When a sheet of Sn₈TeS₃Se₄ is calculated with PET-OMAD-S (machine-learned potential) (remark: doubtful: the cell and its end members may not have kept one structure), the mixing energy relative to isostructural Sn₂SSe and Sn₂TeSe sheets is 0.178 meV atom⁻¹.